## o-hafnium oxide [Pca2_1, orthorhombic], complex of substitutional carbon on the oxygen site and substitutional scandium on the hafnium site, charge 0, spin 1/2, on the O site with 3 Hf at a mean 2.10 Å, about C1 symmetry, nucleus: O with 3 Hf at 2.04 to 2.12 Å, 2.65 Å from the atom with the most spin
DD-PBE0 on HSE06 geometries results
remark: this charge is never the stable one; the electron may be partly the host's own
isotropic hyperfine parameter a for ¹⁷O: -10.3 MHz
anisotropic part b of the ¹⁷O hyperfine interaction (A∥ = a_iso + 2b): -4.12 MHz
quadrupolar coupling constant χ of oxygen-17: 1.74 MHz
Voronoi atomic spin population ρ: 0.029 electrons

## In-Ga-O in the amorphous phase (In:Ga at. ratio 1:5), Ga atom (bonded to 5 O; 3.33 Å from the defect) at an O vacancy (charge +2; the missing O was bonded to 1 In and 2 Ga; nearest metals Ga at 2.2 Å, Ga at 2.4 Å, Ga at 2.8 Å, Ga at 2.8 Å and In at 2.9 Å)
r2SCAN meta-GGA results
remark: not checked against measurements; a learned potential made the glass; without the cell's charged background, about 0.2 eV higher per unit of positive charge; with the core hole its sign may differ
initial-state chemical shift of the Ga 1s binding energy from its mean in the defect-free film: -0.35 eV
ΔEB(Ga 1s, initial state) with respect to the same site in the defect-free cell: 0.15 eV

## amorphous In-Ga oxide (In:Ga = 2:1), In atom (with a share of the trapped electrons; neighbours O at 2.17, 2.17, 2.24, 2.27 and 2.33 Å; H at 2.38 Å; nearest metal In at 3.09 Å; 1.96 Å from the defect) at an O vacancy holding one H (charge -1; as H on metal; the missing O was bonded to 2 In and 2 Ga; nearest metals In at 1.6 Å, In at 2.0 Å, Ga at 2.2 Å, Ga at 3.0 Å and Ga at 3.3 Å)
r2SCAN meta-GGA results
remark: such values missed their lab check, which had only other elements; a learned potential made the glass; it may ionize in a larger cell; metals trap two of the electrons, and in HSE06 such forms are almost never as stable as charge +1; includes a lasting rearrangement of the glass
nuclear quadrupole interaction constant C_Q(¹¹⁵In): 169 MHz
η (EFG): 0.72

## F on O's site in amorphous In-Ga-Zn oxide (In:Ga:Zn = 2:3:1), at an O site originally bonded to Ga at 1.84 Å, Ga at 1.87 Å, In at 2.07 Å
DD-PBE0 results
remark: a learned potential made the glass; not checked against measurements; one site in one model
Fermi level, counted upwards from the conduction band minimum, at which the ion takes two electrons and parts into a neutral O vacancy and a distant ion (charge +1): -0.30 eV

## *(CH3)3CNH2 → *(CH3)3CNH + *H on CO*-precovered Mo(110), 10.7 CO* nm⁻², 1.12 nm² cell
RPBE//rev-vdW-DF2 results
remark: it binds differently on the clean surface
ΔEa,app (covered − clean), with gas-phase reference states: 2.97 eV

## reaction SiH2Cl2* → SiHCl2* + H* on Si-terminated CoSi2(111) precovered with 2.7 Me-amd per nm², 1.49 nm² cell, Me-amd: N,N'-dimethylacetamidinate
optB88-vdW//rev-vdW-DF2 results
remark: the same calculation in rev-vdW-DF2 missed its lab check on clean surfaces' barriers; the layer has a lower arrangement that the search missed; the clean surface's cell may differ in width; the clean surface's value is doubtful; it binds differently on the clean surface
ΔEa,app (covered − clean), with gas-phase reference states: -0.80 eV

## bare amorphous Al2O3, ligand transfer O* + MoF6 → O-MoF5* + F*, which hands F to a top Al atom (originally bonded to 3 O), 1.11 nm² cell
RPBE//r2SCAN+rVV10 results
remark: not checked against measurements; a higher saddle may lie on the way; one patch of a glass that a learned potential made
transition state energy with respect to the separated reactants: -1.24 eV
Ea,rev: 0.27 eV

## underdense amorphous InGaZnO4 of density 5.24 g/cm³, O atom (neighbours Zn at 1.91 Å (which has 3 O), In at 2.06 Å (4 O), In at 2.29 Å (6 O); 1.98 Å from the defect) with the most spin in its sphere at an O vacancy with one H 3.8 Å away (charge 0; as H on metal; the missing O was bonded to 1 In and 2 Zn; the metals nearest to the vacant site are Zn at 1.8 Å, In at 1.9 Å, Zn at 2.1 Å, Zn at 2.5 Å and Zn at 3.2 Å)
HSE06 on r2SCAN geometries results
remark: a learned potential made the glass; this form is never the stable one in HSE06
local s spin magnetization inside the PAW sphere: 0.009 electrons
p-orbital spin population in the atom's PAW sphere: 0.129 electrons

## bare AlN(10-10), N atom (in C2H6N; bonded to 2 C, and to Al of the surface) of reacted ZrCp(NMe2)3 (split into C9H17N2Zr (on Al and N) and C2H6N (on Al)), coverage 0.59 per nm²
HSE06 ΔSCF on r2SCAN+rVV10 geometries results
remark: not checked against measurements; other products may be lower
ΔEB(N 1s) referenced to the mean of 3 N atoms bonded to 2 C and Zr in gas-phase CpZr(NMe2)3: -0.49 eV

## amorphous In-Ga-Zn oxide (In:Ga:Zn = 1:1:2), O atom (bonded to 3 In and 1 Zn; 3.99 Å from the defect) at an O vacancy holding two H (charge +2; as one H on metal and a hydroxyl; the missing O was bonded to 1 In, 1 Ga and 2 Zn; nearest metals Zn at 2.0 Å, Zn at 2.0 Å, In at 2.2 Å, Ga at 2.4 Å and Zn at 3.4 Å)
HSE06 on r2SCAN geometries results
remark: such values missed their lab check; a learned potential made the glass
¹⁷O C_Q: -2.73 MHz

## InAlP2 (P-4m2) with Se on 1.56% of the P sites (3.4×10²⁰ cm⁻³), ordered alloy, periodic array of neutral dopants, at the undoped r2SCAN lattice, no spin-orbit coupling
r2SCAN meta-GGA results
remark: not checked against measurements
number of free electrons donated by each dopant atom: 1

## hafnon (hafnium silicate), complex of substitutional titanium on the hafnium site and a hafnium vacancy defect, charge -2, atom: O with 1 O at 1.49 Å and 1 Si at 1.70 Å, 1.8 Å from the defect
HSE06 ΔSCF on r2SCAN geometries results
remark: such values missed their lab check
O 1s XPS chemical shift relative to the defect-free host: 1.56 eV

## Ga-Zn-O in the amorphous phase (Ga:Zn at. ratio 1:1), Zn atom (bonded to 4 O; 3.59 Å from the defect) at an O vacancy (charge +2; the missing O was bonded to 2 Ga and 1 Zn; nearest metals Ga at 1.8 Å, Zn at 2.5 Å, Ga at 2.6 Å, Ga at 2.7 Å and Ga at 3.4 Å)
r2SCAN meta-GGA results
remark: such values missed their lab check; a learned potential made the glass; includes a lasting rearrangement of the glass
⁶⁷Zn NMR quadrupolar coupling parameter C_Q: 31.8 MHz
η (EFG): 0.81

## atomic H adsorbed on Al/Ni-terminated NiAl(110) precovered with 1.2 iPr-amd per nm², 1.64 nm² cell, iPr-amd: N,N'-diisopropylacetamidinate
rev-vdW-DF2 results
q_Bader(ads): -0.42 e
work function shift upon adsorption: -0.02 eV
harmonic ν_max of the adsorbate: 1089 cm⁻¹

## otherwise H-covered Si(001)-2×1, with its top layer of Ge, reaction B(C2H5)2* → BH(C2H5)* + C2H4(g) (β-hydride elimination; the group's β H atom goes to the B atom that bore the alkyl) at the two atoms of one dimer (Ge-B(C2H5)2 and Ge-H), 2.36 nm² cell
r2SCAN+rVV10 results
Δμz per cell (z outward, surface after the step minus surface before, any gaseous product removed): -0.11 e Å

## 4H-silicon carbide, complex of a native carbon interstitial and an interstitial oxygen atom, net spin 0 μB at charge +2 and 1 μB at charge +1
HISS results
remark: such barriers missed their lab check, and real ones can be far lower
Marcus-theory energy barrier to electron capture, initial charge +2: 1.83 eV
classical hole trapping barrier from configuration-coordinate potential energy curves, defect charge +1 before capture: 0.36 eV
activation barrier for capture of a hole at charge +1, Marcus model: 0.35 eV

## Mo–O bond cleavage in MoO2(OH)-OMoO2OH (a cluster model of MoO3) by HF2⁻ in aqueous solution, 4 further explicit waters, etchant at 1 mol/L, a path on which the metal first binds the new group
B3LYP-D4/C-PCM results
remark: this method missed its lab check; the metal has fewer neighbors than in many solids, so may react far more easily than its film; the metal may hold too few waters; ωB97M-V's barriers on metals are below measured ones; forms with a further bridge, which can be much lower, were left out
free-energy increase ΔG at 25 °C between the two states identified by ωB97M-V as setting the barrier: 28.9 kJ/mol

## a single Co adatom on Cu(100) with Ir in a quarter of its top layer
r2SCAN+rVV10 results
remark: the added element's arrangement is assumed
d_min(adatom–Ir) at the saddle point of the lowest-energy hopping path: 2.33 Å
height h at the TS of the most favorable hop, above the top atom of the clean surface: 1.92 Å
QTAIM (Bader) charge at the saddle point of the lowest-barrier hop: 0.30 e
adatom local spin magnetic moment, magnitude, by Hirshfeld analysis at the saddle of the minimum-barrier hop: 2.26 μ_B

## SiC (polytype 4H, P63mc) with 7.6×10²⁰ cm⁻³ of V impurities at 1.56% occupancy of the Si sublattice, periodic array of neutral dopants, site beside 4 C (quasi-cubic), at the undoped r2SCAN lattice, site symmetry m, no spin-orbit coupling
TASK on r2SCAN geometries results
remark: not checked against measurements; another form is close in energy, and other methods may prefer it
calculated ⟨E⟩ − Ev of the minority-spin impurity band in the bandgap: 2.85 eV
calculated lowest energy of the in-gap impurity band in the minority-spin channel with respect to the valence band edge: 2.80 eV
calculated minority-spin in-gap impurity band maximum above the valence band edge: 2.89 eV
filling fraction of the minority-spin dopant-induced band in the bandgap: 0.0 %
weight of the minority-spin in-gap impurity states on the V site: 85 %
projection of the spin-down (minority) in-gap impurity band onto the atoms adjacent to V: 2 %

## reaction N2H4* + O* → NH2NH* + OH* on Ru(10-15) precovered with 8.9 O per nm², 1.35 nm² cell
r2SCAN+rVV10//rev-vdW-DF2 results
remark: the same calculation in rev-vdW-DF2 missed its lab check on clean surfaces' barriers; the layer rearranges into a higher form than its reference, and a lower one may exist; the search may have missed a lower arrangement of the layer
energy barrier measured from the isolated adsorbed reactants: 0.59 eV
reverse reaction barrier with respect to separately adsorbed products: 0.53 eV
ΔEa,app (covered − clean), with gas-phase reference states: 0.99 eV

## rutile tin dioxide, substitutional zinc on the tin site, charge -1, spin 1/2, about Cs symmetry, nucleus: O with 2 Sn at 2.13 to 2.16 Å and 1 Zn at 2.28 Å, with the most spin
PBEsol on HSE06 geometries results
isotropic hyperfine parameter a for ¹⁷O: -18.4 MHz
anisotropic part b of the ¹⁷O hyperfine interaction (A∥ = a_iso + 2b): -71.4 MHz
quadrupolar coupling constant χ of oxygen-17: -4.33 MHz
Voronoi atomic spin population ρ: 0.503 electrons

## amorphous Sc2O3, one Kr atom
transition-state theory on rev-vdW-DF2 on r2SCAN+rVV10 geometries results
remark: not checked against measurements; a learned potential made the glass; uncertain by an order of magnitude or more; a real film may be far more permeable; in some cells a lower path may be missing, or counted from a lower form of the glass, or one of the path's saddles is unconfirmed, so the barrier may be too low
5-cell median of log₁₀ permeability at 25 °C in the dilute limit, with permeability in mol·m/(m²·s·Pa): -112.7
5-cell median of log₁₀ permeability at 200 °C in the dilute limit, with permeability in mol·m/(m²·s·Pa): -76.3
5-cell median of log₁₀ permeability at 400 °C in the dilute limit, with permeability in mol·m/(m²·s·Pa): -57.9

## monoclinic zirconia [P2_1/c, monoclinic], complex of substitutional nitrogen on the oxygen site and substitutional nitrogen on the oxygen site, charge -1, spin 1/2, on the O site with 4 Zr at a mean 2.21 Å and the O site with 4 Zr at a mean 2.21 Å, about Ci symmetry, nucleus: Zr with 6 O at 2.07 to 2.27 Å and 1 N at 2.27 Å, 2.27 Å from the atom with the most spin, mean of 2 alike
r2SCAN on HSE06 geometries results
remark: this charge is never the stable one; the isotropic part lacks core polarization; in a test radical the isotropic part was over 25% off the all-electron value
⁹¹Zr dipolar hyperfine term T (A∥ = a_iso + 2T): -3.18 MHz

## reaction AlH(CH3)2I(a) + Cu(a) → AlH(CH3)I(a) + Cu(CH3)(a) on Al/Cu-terminated (101) θ-CuAl2
optB88-vdW//rev-vdW-DF2 results
remark: this method puts whole depositions too far uphill; a bond is so stretched that an adsorbate may be little more than its pieces
ΔE_rxn (species adsorbed separately): 0.31 eV

## amorphous In-Ga-Zn-O (In:Ga:Zn = 10:1:1), O atom (bonded to 3 In and 1 Ga; 3.53 Å from the defect) at interstitial H (charge -1; as H on metal; nearest metals In at 1.8 Å, Ga at 2.3 Å, In at 2.9 Å, In at 2.9 Å and In at 3.7 Å)
HSE06 on r2SCAN geometries results
remark: such values missed their lab check; a learned potential made the glass; usually not the lowest form at this charge
¹⁷O C_Q: -1.78 MHz

## wurtzite gallium nitride [P6_3mc, hexagonal], complex of substitutional cadmium on the gallium site and substitutional manganese on the gallium site, charge +1, spin 1, about Cs symmetry, nucleus: Ga with 4 N at 1.93 to 2.04 Å, 3.18 Å from the atom with the most spin
r2SCAN on HSE06 geometries results
CQ(⁶⁹Ga): 24.9 MHz
Voronoi atomic spin population ρ: 0.007 electrons

## gaseous AsH(tBu), name: (tert-butyl)hydridoarsenic
binary-encounter-Bethe (BEB) theory on G0W0 levels//ωB97X-D3(BJ) results
remark: not checked against measurements
total ionisation cross section σ_ion for 70 eV electrons: 16.5 Å²
total ionisation cross section σ_ion for 100 eV electrons: 15.7 Å²
total ionisation cross section σ_ion for 200 eV electrons: 12.0 Å²
total ionisation cross section σ_ion for 500 eV electrons: 6.85 Å²
total ionisation cross section σ_ion for 1000 eV electrons: 4.10 Å²

## clean Si(111)-2×2 with adatoms, band of the Si-Si stretch of SiH2 bonded to Cl and Si (mixed with the motion of the slab's own bonds; one mode per cell) at the reacting site after the step SiH2Cl2(g) → SiH2Cl* + Cl* (at an adatom and the nearest rest atom (bare Si and bare Si)), 1.5 nm² cell
r2SCAN+rVV10 results
remark: not checked against measurements; the product may have lower forms
integrated IR absorption intensity per cell, polarised along the surface normal: 0.3 km/mol

## antipolar orthorhombic (Pbca) HfO2 with Y on 12.5% of the cation sites and W on 6.25% of the cation sites, stress-free, one quasi-random Hf26Y4W2O64 cell
r2SCAN meta-GGA results
remark: not checked against measurements
minimum pseudocubic lattice parameter: 5.041 Å
intermediate pseudo-cubic cell parameter: 5.093 Å
length of the longest pseudocubic cell edge: 5.255 Å

## freestanding (100)-oriented Hf0.5Zr0.5O2 thin film 6 cation layers thick, cut from the ferroelectric orthorhombic Pca2_1 phase, polar axis c, Hf and Zr in alternate planes, 1×2 cell, bare, doped with 2 Sc for Hf and 1 O vacancy per 51 Å² cell, dopants in the second cation layer at the face with the lower vacuum level before doping
r2SCAN on r2SCAN+rVV10 geometries results
remark: the same calculation in r2SCAN+rVV10 missed its lab check; the doped film is only metastable; the doped film is only metastable with the dopants in the middle; includes a rearrangement of a face with the dopants in the middle
dopant segregation energy referenced to the mid-film site, negative when segregation is favored: -0.085 eV per Sc

## Ga2O3 (amorphous), Ga atom (bonded to 5 O at 1.89 to 1.96 Å), defect-free, quenched sample 5
HSE06 on r2SCAN geometries results
remark: such values missed their lab check; a learned potential made the glass
⁷¹Ga quadrupolar coupling constant C_Q: 21.5 MHz

## Co at the Σ3 symmetric tilt boundary with (112) boundary plane and [1-10] tilt axis in fcc Rh, one solute atom per 0.71 nm²
r2SCAN meta-GGA results
remark: not checked against measurements
E_seg^FS (substitutional site in bulk Rh → as-cleaved surface site, negative = bound): -0.23 eV